Ni₂Al₃ (P3̄m1, No. 164), interstitial He diffusion, in the slowest direction, along [001] / PBEsol + harmonic transition-state theory on rescaled r2SCAN geometries and vibrations (remark: not checked against measurements) / common logarithm of the diffusion constant in m² s⁻¹ at 100 °C: -56.3 / common logarithm of the diffusion constant in m² s⁻¹ at 400 °C: -33.3 / common logarithm of the diffusion constant in m² s⁻¹ at 800 °C: -22.7 / apparent activation energy of the diffusion coefficient at 400 °C: 3.82 eV / log10 D0 (D0 in m²/s, T = 400 °C): -4.7
Ta₅N₆ (P6₃/mcm, No. 193), interstitial C diffusion, at rest C takes a site of N and pushes that atom out, in the slowest direction, along [001] / RPBE + harmonic transition-state theory on rescaled r2SCAN geometries and vibrations (remark: not checked against measurements; the real crystal is probably full of vacancies, unlike this ideal one; most of the impurity would be trapped at vacancies, so a measured diffusivity would be lower) / common logarithm of the diffusion constant in m² s⁻¹ at 100 °C: -51.2 / common logarithm of the diffusion constant in m² s⁻¹ at 400 °C: -31.0 / common logarithm of the diffusion constant in m² s⁻¹ at 800 °C: -21.7 / apparent activation energy of the diffusion coefficient at 400 °C: 3.35 eV / log10 D0 (D0 in m²/s, T = 400 °C): -6.0
RuAl (ruthenium aluminide) (Pm3̄m, No. 221), interstitial Br diffusion / RPBE + harmonic transition-state theory on rescaled r2SCAN geometries and vibrations (remark: not checked against measurements; the small cell strains the interstitial, raising its energy; the small cell strains the saddle, raising its energy; most of the impurity would be trapped at vacancies, so a measured diffusivity would be lower) / common logarithm of the diffusion constant in m² s⁻¹ at 100 °C: -18.0 / common logarithm of the diffusion constant in m² s⁻¹ at 400 °C: -12.6 / common logarithm of the diffusion constant in m² s⁻¹ at 800 °C: -10.2 / apparent activation energy of the diffusion coefficient at 400 °C: 0.88 eV / log10 D0 (D0 in m²/s, T = 400 °C): -6.0
one additional Cl atom incorporated in an amorphous Mo₂C matrix, mean over cells, no tunneling / PBEsol + harmonic transition-state theory on rescaled r2SCAN geometries and vibrations (remark: not checked against measurements; a site's energy may be too low, if the glass itself settled; a most stable site has a host atom moved to another place, and a lower one may have been missed; an unconverged hop may be higher; the glass itself settled at a site, which makes this unsure; mostly host atoms move at a saddle, so the prefactor is poor; for H in metallic glasses such barriers are mostly above the measured ones; a learned potential made the glass; may be off by several orders of magnitude) / decadic logarithm of the 25 °C diffusion constant in m²/s: -63.1 / decadic logarithm of the 100 °C diffusion constant in m²/s: -51.8 / decadic logarithm of the 400 °C diffusion constant in m²/s: -31.7
TiC (titanium carbide) (Fm3̄m, No. 225), interstitial O diffusion, at rest O takes a site of C and pushes that atom out / RPBE + harmonic transition-state theory on rescaled r2SCAN geometries and vibrations (remark: not checked against measurements; a lower path may have been missed; most of the impurity would be trapped at vacancies, so a measured diffusivity would be lower) / common logarithm of the diffusion constant in m² s⁻¹ at 100 °C: -63.9 / common logarithm of the diffusion constant in m² s⁻¹ at 400 °C: -38.9 / common logarithm of the diffusion constant in m² s⁻¹ at 800 °C: -27.3 / apparent activation energy of the diffusion coefficient at 400 °C: 4.16 eV / log10 D0 (D0 in m²/s, T = 400 °C): -7.7
HfN (hafnium nitride) (Fm3̄m, No. 225), interstitial Cl diffusion, at rest Cl takes a site of N and pushes that atom out / RPBE + harmonic transition-state theory on rescaled r2SCAN geometries and vibrations (remark: not checked against measurements; the small cell strains the interstitial, raising its energy; the small cell strains the saddle, raising its energy; most of the impurity would be trapped at vacancies, so a measured diffusivity would be lower) / common logarithm of the diffusion constant in m² s⁻¹ at 100 °C: -30.7 / common logarithm of the diffusion constant in m² s⁻¹ at 400 °C: -20.2 / common logarithm of the diffusion constant in m² s⁻¹ at 800 °C: -15.3 / apparent activation energy of the diffusion coefficient at 400 °C: 1.74 eV / log10 D0 (D0 in m²/s, T = 400 °C): -7.2
AuAl₂ (purple plague) (Fm3̄m, No. 225), interstitial P diffusion, at rest P takes a site of Au and pushes that atom out / RPBE + harmonic transition-state theory on rescaled r2SCAN geometries and vibrations (remark: not checked against measurements; the lowest interstitial has a host atom off its site, which may take a high barrier to reach; in the undisturbed crystal it would dissolve less, bind to vacancies more strongly and perhaps move faster; most of the impurity would be trapped at vacancies, so a measured diffusivity would be lower; reaching this path from the most stable site may cost more) / common logarithm of the diffusion constant in m² s⁻¹ at 100 °C: -17.7 / common logarithm of the diffusion constant in m² s⁻¹ at 400 °C: -12.7 / common logarithm of the diffusion constant in m² s⁻¹ at 800 °C: -10.4 / apparent activation energy of the diffusion coefficient at 400 °C: 0.83 eV / log10 D0 (D0 in m²/s, T = 400 °C): -6.5
TaN (P-62m), P migration by the interstitial mechanism, at rest P takes a site of N and pushes that atom out, in the fastest direction, along [001] / PBEsol + harmonic transition-state theory on rescaled r2SCAN geometries and vibrations (remark: not checked against measurements; the small cell strains the interstitial, raising its energy; the small cell strains the saddle, raising its energy; one saddle of the network is mostly a move of host atoms, with an assumed prefactor; a lower path may have been missed; most of the impurity would be trapped at vacancies, so a measured diffusivity would be lower) / common logarithm of the diffusion constant in m² s⁻¹ at 100 °C: -70.2 / common logarithm of the diffusion constant in m² s⁻¹ at 400 °C: -42.2 / common logarithm of the diffusion constant in m² s⁻¹ at 800 °C: -29.2 / apparent activation energy of the diffusion coefficient at 400 °C: 4.65 eV / log10 D0 (D0 in m²/s, T = 400 °C): -7.3
one additional He atom incorporated in an amorphous MoN matrix, mean over cells, no tunneling / PBEsol + harmonic transition-state theory on rescaled r2SCAN geometries and vibrations (remark: not checked against measurements; an unconverged hop may be higher; the chain of hops may not join up in DFT; a lower path may have been missed; for H in metallic glasses such barriers are mostly above the measured ones; a learned potential made the glass; may be off by several orders of magnitude) / decadic logarithm of the 25 °C diffusion constant in m²/s: -54.8 / decadic logarithm of the 100 °C diffusion constant in m²/s: -45.1 / decadic logarithm of the 400 °C diffusion constant in m²/s: -27.9
MoP (molybdenum phosphide) (P6̄m2, No. 187), interstitial C diffusion, in the slowest direction, along [001] / PBEsol + harmonic transition-state theory on rescaled r2SCAN geometries and vibrations (remark: not checked against measurements; most of the impurity would be trapped at vacancies, so a measured diffusivity would be lower) / common logarithm of the diffusion constant in m² s⁻¹ at 100 °C: -32.2 / common logarithm of the diffusion constant in m² s⁻¹ at 400 °C: -20.4 / common logarithm of the diffusion constant in m² s⁻¹ at 800 °C: -14.9 / apparent activation energy of the diffusion coefficient at 400 °C: 1.96 eV / log10 D0 (D0 in m²/s, T = 400 °C): -5.7
Ti₂N (dititanium nitride) (P4₂/mnm, No. 136), interstitial S diffusion, at rest S takes a site of N and pushes that atom out, in the slowest direction, within the (001) plane / r2SCAN+rVV10 + harmonic transition-state theory on rescaled r2SCAN geometries and vibrations (remark: not checked against measurements; the lowest interstitial has a host atom off its site, which may take a high barrier to reach; in the undisturbed crystal it would dissolve less, bind to vacancies more strongly and perhaps move faster; one saddle of the network is mostly a move of host atoms, with an assumed prefactor; reaching this path from the most stable site may cost more) / common logarithm of the diffusion constant in m² s⁻¹ at 100 °C: -45.8 / common logarithm of the diffusion constant in m² s⁻¹ at 400 °C: -28.4 / common logarithm of the diffusion constant in m² s⁻¹ at 800 °C: -20.4 / apparent activation energy of the diffusion coefficient at 400 °C: 2.88 eV / log10 D0 (D0 in m²/s, T = 400 °C): -6.9
ZrB₂ (zirconium diboride) (P6/mmm, No. 191), interstitial Cl diffusion, in the slowest direction, within the (001) plane / RPBE + harmonic transition-state theory on rescaled r2SCAN geometries and vibrations (remark: not checked against measurements; most of the impurity would be trapped at vacancies, so a measured diffusivity would be lower) / common logarithm of the diffusion constant in m² s⁻¹ at 100 °C: -21.2 / common logarithm of the diffusion constant in m² s⁻¹ at 400 °C: -14.9 / common logarithm of the diffusion constant in m² s⁻¹ at 800 °C: -11.9 / apparent activation energy of the diffusion coefficient at 400 °C: 1.05 eV / log10 D0 (D0 in m²/s, T = 400 °C): -7.0
Ni₃Al (trinickel aluminide) (Pm3̄m, No. 221), interstitial P diffusion, on the way P takes a site of Ni and pushes that atom out / PBEsol + harmonic transition-state theory on rescaled r2SCAN geometries and vibrations (remark: not checked against measurements; run without spin, though r2SCAN would give the crystal moments; most of the impurity would be trapped at vacancies, so a measured diffusivity would be lower) / common logarithm of the diffusion constant in m² s⁻¹ at 100 °C: -30.3 / common logarithm of the diffusion constant in m² s⁻¹ at 400 °C: -19.2 / common logarithm of the diffusion constant in m² s⁻¹ at 800 °C: -14.1 / apparent activation energy of the diffusion coefficient at 400 °C: 1.84 eV / log10 D0 (D0 in m²/s, T = 400 °C): -5.5
Al (aluminum) (Fm3̄m, No. 225), interstitial P diffusion / r2SCAN+rVV10 + harmonic transition-state theory on rescaled r2SCAN geometries and vibrations (remark: not checked against measurements; the barrier differs much at the rougher settings that chose the path; most of the impurity would be trapped at vacancies, so a measured diffusivity would be lower) / common logarithm of the diffusion constant in m² s⁻¹ at 100 °C: -10.8 / common logarithm of the diffusion constant in m² s⁻¹ at 400 °C: -9.5 / common logarithm of the diffusion constant in m² s⁻¹ at 800 °C: -8.8 / apparent activation energy of the diffusion coefficient at 400 °C: 0.23 eV / log10 D0 (D0 in m²/s, T = 400 °C): -7.7